DFT results

| formula | symmetry | case | theory | remark | result |
|---|---|---|---|---|---|
| monoclinic Ga₂O₃ | - | In on the Ga site complexed with an O-site vacancy | DFT-HSE06 | - | defect magnetic moment μ in the q = +2 state 0 Bohr magnetons; defect magnetic moment μ in the q = 0 state 0 Bohr magnetons |
| β-Si₃N₄ | - | C on the Si site complexed with an O interstitial | DFT-HSE06 | C_Si–O_i(-4) can rearrange into a lower defect; some electrons of C_Si–O_i(-4) may be the host's own; C_Si–O_i(-4) may not be converged; C_Si–O_i can rearrange into a lower defect | defect magnetic moment μ in the q = -4 state 0 Bohr magnetons |
| zincblende SiGe | - | Ga on the Si site complexed with Sb on the Si site, atomically ordered alloy | DFT-HSE06 | - | defect magnetic moment μ in the q = 0 state 0 Bohr magnetons |
| 4H-SiC | P63mc | Ti on Si's site | DFT-HSE06 | - | defect magnetic moment μ in the q = 0 state 0 Bohr magnetons; defect magnetic moment μ in the q = -1 state 1 Bohr magnetons |
| zinc-blende GaAs | F-43m | Ga on As's site next to O on As's site | DFT-HSE06 | another spin is within 0.1 eV | defect magnetic moment μ in the q = +1 state 0 Bohr magnetons |
| periclase (MgO) | - | Al on the Mg site complexed with F on the O site | DFT-HSE06 | - | defect magnetic moment μ in the q = +2 state 0 Bohr magnetons; defect magnetic moment μ in the q = 0 state 0 Bohr magnetons |
| zincblende InP | - | N on the P site complexed with a P-site vacancy | DFT-HSE06 | - | defect magnetic moment μ in the q = +3 state 0 Bohr magnetons; defect magnetic moment μ in the q = +1 state 0 Bohr magnetons; defect magnetic moment μ in the q = -1 state 0 Bohr magnetons |
| alpha-quartz SiO2 | P3221 | C on O's site next to interstitial F | DFT-HSE06 | C_O–F_i(-3) can rearrange into a lower defect; C_O–F_i(-3) may not be converged; C_O–F_i can rearrange into a lower defect | defect magnetic moment μ in the q = -3 state 0 Bohr magnetons |
| wurtzite GaN | P6₃mc | Al on the Ga site complexed with a Ga interstitial | DFT-HSE06 | Al_Ga–Ga_i(+3) has rearranged away from the named sites | defect magnetic moment μ in the q = +3 state 0 Bohr magnetons |
| monoclinic HfO₂ | P2₁/c | Mg on the Hf site complexed with a H interstitial | DFT-HSE06 | the host may rearrange around Mg_Hf–H_i(+1) | defect magnetic moment μ in the q = +1 state 0 Bohr magnetons |
| alpha-quartz GeO2 | P3121 | P on Ge's site next to Si on Ge's site | DFT-HSE06 | - | defect magnetic moment μ in the q = +1 state 0 Bohr magnetons |
| zincblende ZnSe | - | Al on the Zn site complexed with a Se-site vacancy | DFT-HSE06 | the host may rearrange around Al_Zn–v_Se(-1) | defect magnetic moment μ in the q = -1 state 0 Bohr magnetons |